Compound, System, Method, Remark, "r_min(Ce–O), charge state q = +2 [Å]", Displacement of Ce from the lattice site in charge state +2 [Å], "r_min(Ce–O), charge state q = -1 [Å]", Displacement of Ce from the lattice site in charge state -1 [Å], "r_min(Ce–O), charge state q = -4 [Å]", Displacement of Ce from the lattice site in charge state -4 [Å]
t-hafnium dioxide, Ce replacing Hf, DFT (r2SCAN), this charge state isn't settled, 2.13, 0.26, 2.31, 0.02, 2.35, 0.15